First-principles data

## cyclo[CH2CH2CH2CH2CH2]_ads → cyclo[CH2CH2CH2CH2CH]_ads + H_ads at the rhodium (100) surface
RPBE//rev-vdW-DF2 results
remark: the reactant is unbound in this method, so this means little
activation barrier from the adsorbed reactant: 0.68 eV

## elementary step HI_ad → H_ad + I_ad on the Ru(0001) surface in the presence of 2.9 coadsorbed CH2CHCH2 per nm², slab area 1.02 × 10⁻¹⁴ cm² per cell
r2SCAN+rVV10//rev-vdW-DF2 results
remark: the same calculation in rev-vdW-DF2 missed its lab check on clean surfaces' barriers
activation barrier from the adsorbed reactant: 0.24 eV
reverse activation barrier from the separately adsorbed products: 2.83 eV

## CH3CC(ads) → CH2CC(ads) + H(ads) on Al-terminated NiAl(100)
optB88-vdW//rev-vdW-DF2 results
remark: the same calculation in rev-vdW-DF2 missed its lab check
activation barrier from the adsorbed reactant: 1.22 eV

## bond-breaking step that turns adsorbed CH3CH(CH3)NCHCNC(CH3)CH3 into adsorbed CH3CH(CH2)NCHCNC(CH3)CH3 plus hydrogen adatom on Co/Si-terminated CoSi2(110)
RPBE//rev-vdW-DF2 results
activation barrier from the adsorbed reactant: 1.06 eV

## bond-breaking step that turns adsorbed CH2NH into adsorbed CHNH plus hydrogen adatom on Al/Ru-terminated RuAl(110)
rev-vdW-DF2 results
remark: this method missed its lab check
activation barrier from the adsorbed reactant: 0.03 eV
energy of the transition state relative to the gas-phase reactant: -1.90 eV

## elementary step *SiF4 → *SiF3 + *F on the Si/Ti-terminated (131) facet of TiSi2 (C54 structure, a < b < c)
optB88-vdW//rev-vdW-DF2 results
remark: the same calculation in rev-vdW-DF2 missed its lab check; DFT didn't follow the whole path
activation barrier from the adsorbed reactant: 0.20 eV
energy of the transition state relative to the gas-phase reactant: -0.39 eV

## Pt(CH3)2(CO)2* → Pt(CH2)(CH3)(CO)2* + H* step on PtSi(011) with Si termination, axes b < a < c, and 5.7 I per nm² preadsorbed, slab area 1.58 × 10⁻¹⁴ cm² per cell
rev-vdW-DF2 results
remark: this method missed its lab check on clean surfaces' barriers; the surface itself rearranges
activation barrier from the adsorbed reactant: 2.50 eV
energy of the transition state relative to the gas-phase reactant: 2.07 eV

## decomposition of adsorbed Ir(CH2CHCH2)3 to adsorbed Ir(CH2CHCH2)2 and adsorbed CH2CHCH2 on the Ir(100) surface
RPBE//rev-vdW-DF2 results
activation barrier from the adsorbed reactant: 0.47 eV
energy of the transition state relative to the gas-phase reactant: 0.27 eV

## reaction ZrI4* → ZrI3* + I* on Al-terminated D023-ZrAl3(110)
optB88-vdW//rev-vdW-DF2 results
remark: the same calculation in rev-vdW-DF2 missed its lab check
activation barrier from the adsorbed reactant: 0.56 eV
energy of the transition state relative to the gas-phase reactant: -2.16 eV

## elementary step CH3CH2OH* → CH3CHOH* + H* on I-covered Mo(110) with 5.3 preadsorbed I atoms per nm², slab area 1.12 × 10⁻¹⁴ cm² per cell
optB88-vdW//rev-vdW-DF2 results
remark: the same calculation in rev-vdW-DF2 missed its lab check on clean surfaces' barriers; the layer rearranges into a higher form than its reference, and a lower one may exist; the barrier may be too high, as the path starts above the reactants' lowest state
activation barrier from the adsorbed reactant: 1.29 eV
reverse activation barrier from the separately adsorbed products: 0.83 eV

## reaction AlH(Cp)* → Al(Cp)* + H* on Al/Cu-terminated η2-CuAl(001) (axes b < c < a)
rev-vdW-DF2 results
remark: this method missed its lab check
activation barrier from the adsorbed reactant: 0.41 eV

## the reaction AlCl3* → AlCl2* + Cl* on Al/Sc-terminated Al3Sc(111) precovered with 16.4 Al per nm², 1.16 nm² cell
rev-vdW-DF2 results
remark: this method missed its lab check on clean surfaces' barriers; the surface itself rearranges; an adsorbed state may be short-lived; further bonds break past the saddle
activation barrier from the adsorbed reactant: 0.50 eV

## CCNH* → CCN* + H* on Pt(111)
optB88-vdW//rev-vdW-DF2 results
remark: the same calculation in rev-vdW-DF2 missed its lab check
activation barrier from the adsorbed reactant: 1.02 eV

## the reaction SiH3N(CH3)2* → SiH2N(CH3)2* + H* on Si-terminated tetragonal MoSi2(112) precovered with 3.6 (Cp) per nm², 1.65 nm² cell
optB88-vdW//rev-vdW-DF2 results
remark: the same calculation in rev-vdW-DF2 missed its lab check on clean surfaces' barriers; the layer rearranges into a higher form than its reference, and a lower one may exist; the search may have missed a lower arrangement of the layer
activation barrier from the adsorbed reactant: 1.23 eV
energy of the transition state relative to the gas-phase reactant: 0.68 eV

## reaction Si2Cl6* → SiCl2SiCl3* + Cl* on Ni-terminated δ-Ni2Si(100) (axes b < a < c) precovered with 3.8 Cl per nm², slab area 1.05 × 10⁻¹⁴ cm² per cell
rev-vdW-DF2 results
remark: this method missed its lab check on clean surfaces' barriers; the layer rearranges into a higher form than its reference, and a lower one may exist; DFT didn't follow the whole path
activation barrier from the adsorbed reactant: 0.55 eV

## reaction Al(dmap)(CH3)* → Al(CH3)* + dmap* on Al/Cu-terminated θ-CuAl2(101), dmap: 1-dimethylamino-2-propoxide
rev-vdW-DF2 results
remark: this method missed its lab check
activation barrier from the adsorbed reactant: 1.40 eV

## elementary step Ni(CO)4* → Ni(CO)3* + CO* over the Si termination of NiSi2(111) in the presence of preadsorbed iodine (5.2 atoms/nm²), slab area 1.15 × 10⁻¹⁴ cm² per cell
RPBE//rev-vdW-DF2 results
remark: only an estimate, as no saddle converged; the reactant is unbound in this method, so this means little
activation barrier from the adsorbed reactant: 2.29 eV

## dissociation of adsorbed Co(CO)3(NO) into adsorbed Co(CO)2(NO) and CO on the Al/Co-terminated CoAl(110) surface bearing 2.2 CH3CH(CH2)CH3 per nm², slab area 0.91 × 10⁻¹⁴ cm² per cell
r2SCAN+rVV10//rev-vdW-DF2 results
remark: the same calculation in rev-vdW-DF2 missed its lab check on clean surfaces' barriers; an adsorbed state may be short-lived; it may split as it lands; the saddle is mainly another motion than the bond's breaking; the slab's lower magnetic state isn't used
activation barrier from the adsorbed reactant: 0.03 eV

## transfer of one chlorine atom from RhCl2* to the surface, leaving RhCl*, on I-modified RhAl(110) (Al/Rh-terminated, 4.9 preadsorbed I/nm²), slab area 1.01 × 10⁻¹⁴ cm² per cell
optB88-vdW//rev-vdW-DF2 results
remark: the same calculation in rev-vdW-DF2 missed its lab check on clean surfaces' barriers; the saddle has no imaginary mode on a rigid slab
activation barrier from the adsorbed reactant: 0.27 eV
reverse activation barrier from the separately adsorbed products: 0.75 eV
energy of the transition state less that on the clean surface, both relative to the gas: 0.84 eV

## SiH2Cl2* dissociation to SiHCl2* + H* over Si-precovered, Si-terminated Mo3Si(110) (8.9 adatoms/nm²), slab area 1.35 × 10⁻¹⁴ cm² per cell
RPBE//rev-vdW-DF2 results
remark: the reactant is unbound in this method, so this means little
activation barrier from the adsorbed reactant: 0.61 eV

## the reaction Hf(NH3)Cp2Cl* → Hf(HCl)(NH2)Cp2* on Hf/N-terminated HfN(100)
r2SCAN+rVV10//rev-vdW-DF2 results
remark: the same calculation in rev-vdW-DF2 missed its lab check; only an estimate, as no saddle converged; a reactant or product has no intact minimum
activation barrier from the adsorbed reactant: 2.30 eV

## decomposition of Co(CH2CHCH2)(CO)3* to Co(CH2CHCH2)(CO)2* + CO* on I-covered Co/Si-terminated CoSi(100) at 5.1 I/nm², slab area 1.56 × 10⁻¹⁴ cm² per cell
rev-vdW-DF2 results
remark: this method missed its lab check on clean surfaces' barriers
activation barrier from the adsorbed reactant: 1.71 eV
energy of the transition state relative to the gas-phase reactant: 1.33 eV

## the reaction CH3OH* → CH3O* + H* on Si/Ti-terminated Ti5Si3(0001)
r2SCAN+rVV10//rev-vdW-DF2 results
remark: the same calculation in rev-vdW-DF2 missed its lab check; run without spin, with rev-vdW-DF2's change with spin added; the program warned about an electronic state; the saddle is mainly another motion than the bond's breaking
activation barrier from the adsorbed reactant: 0.20 eV
energy of the transition state relative to the gas-phase reactant: -0.99 eV

## the reaction CH3CH(C)NCHCNC(CH)CH2* → CH3CH(C)NCHCNCCH2* + CH* on Ni(111)
r2SCAN+rVV10//rev-vdW-DF2 results
remark: the same calculation in rev-vdW-DF2 missed its lab check
activation barrier from the adsorbed reactant: 0.48 eV